First-principles data

crystal & space group & case & method & remark & result \\
\hline
VNb2Ba3O9 & P-3m1 & - & PBE+U & - & average volume per atom 14.2 Å³ per atom \\
germanium(II) selenide (GeSe) & - & freestanding sheet & r²SCAN & - & computed lowest direct bandgap 2.818 eV \\
In4NAs3 & R3m & - & LDA & - & average volume per atom 24.0 Å³ per atom \\
BiPtBa & P213 & - & PET-OMat-S (machine-learned potential) & - & average volume per atom 33.2 Å³ per atom \\
ordered Si0.5Ge0.5 & R-3m & +2% biaxial strain in the (10-10) plane & GGA-PBE & - & elastic strain energy 9.057 meV atom⁻¹; half-trace of the in-plane stress tensor (compression negative) 3.188 GPa \\
ordered Sr0.5Ca0.5O & P4/mmm & - & GGA-PBEsol & - & polycrystalline shear modulus in the Voigt-Reuss-Hill approximation 67.34 GPa; E_Hill 165.8 GPa; elastic modulus C11 189.8 GPa; elastic modulus C12 64.79 GPa; elastic modulus C13 53.16 GPa \\
NiPtCo & I4mm & - & r²SCAN & - & computed bandgap 0.00 eV \\
EuSnNSb & P3m1 & - & SevenNet-0 (machine-learned potential) & doubtful: it relaxed to a cell whose proportions differ from the given one's by over 8% & average volume per atom 24.4 Å³ per atom \\